We ran r2SCAN on MnCo6Al5 (010) [Cmmm] (outermost layer Co2Al2, subsurface MnCo2Al) and found that its surface energy is 2.11 J/m2.